Calculated properties

[r²SCAN+U] MnBa2TeO6 (100) (space group Fm-3m), top layer half a layer of Ba, then O: outward relaxation of surface Ba atoms relative to the slab center = -0.25 angstrom
[r2SCAN] A15 Nb3Ga (space group Pm-3n), (110) surface, ending in half a plane of Ga over Nb: outward relaxation of surface Ga atoms relative to the slab center = -0.22 angstrom
[r2SCAN] Sr2WO5 (space group Pnma), (100) surface, ending in half a plane of O over Sr: outward relaxation of surface O atoms relative to the slab center = -0.41 angstrom
[r2SCAN] Ti4IrAg (space group P4/mmm), (001) surface, ending in half a plane of Ag over Ti: outward relaxation of surface Ag atoms relative to the slab center = -0.07 angstrom
[r2SCAN] NbCuO3F (010) (space group P-1), top layer O, then Cu: outward relaxation of surface O atoms relative to the slab center = -0.14 angstrom
[r2SCAN] U-Pd-Ga compound UPd2Ga (space group Pnma), (110) surface, top layer PdGa, then UPd: outward relaxation of surface Ga atoms relative to the slab center = -0.01 angstrom, outward relaxation of surface Pd atoms relative to the slab center = -0.34 angstrom
[r2SCAN] Zr3Al2 (space group P42/mnm), (101) surface, ending in ZrAl over Zr: outward relaxation of surface Zr atoms relative to the slab center = -0.20 angstrom, outward relaxation of surface Al atoms relative to the slab center = 0.01 angstrom
[r2SCAN] rutile-type PdF2 (100), top layer F, then Pd: outward relaxation of surface F atoms relative to the slab center = 0.03 angstrom